Calculated properties

Q: What does r2SCAN (VASP) give for Zr substituting for Au at the (111) coherent twin boundary in Au (Fm-3m) (remark: this method missed its lab check)?
A: The change in fault energy per 1% of sites, estimated for a dilute random solid solution is 1.2 mJ/m².